[r2SCAN with half a core hole] low-density a-InGaZnO4 (ρ = 4.75 g/cm³), O atom (neighbours Zn at 1.84 Å (which has 4 O), In at 2.04 Å (5 O), In at 2.05 Å (5 O)), defect-free, quenched sample 1, 1 eV broadening, energy scale calibrated to ZnO's measured peak (remark: such values missed their lab check; a learned potential made the glass): onset of the O K-edge absorption (where the cross-section reaches 0.25 Mb) = 531.34 eV, centroid of the O K-edge absorption (over 528 to 548 eV) = 538.91 eV, peak energy of the O K-edge absorption (1st of 3 peaks) = 534.8 eV, peak energy of the O K-edge absorption (2nd of 3 peaks) = 540.0 eV, peak energy of the O K-edge absorption (3rd of 3 peaks) = 545.2 eV